Calculated properties

Formula & Space group & Functional & B_0 [GPa] \\
\hline
CaOF & C2/m & PBEsol & 92 \\
Hf₃InN & Pm-3m & MACE-MPA-0 (machine-learned potential) & 155 \\
ScBi3S6 & R-3 & SevenNet-l3i5 (machine-learned potential) & 47 \\
HfZr₂Al & P4/mmm & HSE06 & 105 \\